Simulation summary

B13As3 (P1)
functional: r²SCAN+rVV10
net magnetization: 0.0 μB/atom

MoMnSi (Pnma)
functional: r2SCAN
net magnetization: 0.0 μB/atom

CuNi4Se5 (R3m)
functional: r²SCAN+rVV10
remark: the magnetic order is undecided
net magnetization: 0.0 μB/atom

PbTiO4 (Pc)
functional: r²SCAN+rVV10
net magnetization: 0.0 μB/atom

Y4Zr4O5N4I6 (Immm)
functional: r²SCAN+rVV10
net magnetization: 0.0 μB/atom

Mg4SnO5 (P4mm)
functional: r²SCAN+rVV10
net magnetization: 0.0 μB/atom

Mg3BN3 (P63/mmc)
functional: r2SCAN
net magnetization: 0.0 μB/atom

La3Si3Sb (Immm)
functional: r2SCAN
net magnetization: 0.0 μB/atom

Ni3HfO5 (Pmn21)
functional: r²SCAN+U
net magnetization: 0.0 μB/atom

SnSiTe3 (P-31m)
functional: r²SCAN+rVV10
net magnetization: 0.0 μB/atom

Hf4Zr3N (Pm)
functional: r2SCAN
net magnetization: 0.0 μB/atom

CaCdAlAsS2 (R3m)
functional: r²SCAN+rVV10
net magnetization: 0.0 μB/atom